Simulation summary

Within BLYP, TiMoN₂ (space group Pmm2, #25) is found to have a ΔEf of -1.0 eV atom⁻¹. Co₂PtSi₆ (space group Immm, #71) (ε_biax = -0.75% in the (100) plane) was studied in GGA-PBEsol, where its maximum first-shell bond length around silicon equals 2.961 Å and its perpendicular strain ε⊥ along the (100) normal equals 0.692 %. Pt2S3Se (space group P3m1) was studied in rev-vdW-DF2, where its calculated Eg^dir equals 0.809 eV. ScAlN₂ (space group P4/mmm, #123) (+2% biaxial strain parallel to (001), zero out-of-plane strain) was studied in r²SCAN0, where its calculated energy gap equals 3.0 eV.